{"compound": "BaPrMn2O5", "space_group": "P4/mmm", "method": "r²SCAN", "Neel temperature without 4f moments [K]": 500, "mean field temperature without 4f moments [K]": 699, "Curie Weiss temperature without 4f moments [K]": -71, "magnon bandwidth [meV]": 118, "fastest magnon speed [km/s]": 29, "slowest magnon speed [km/s]": 19}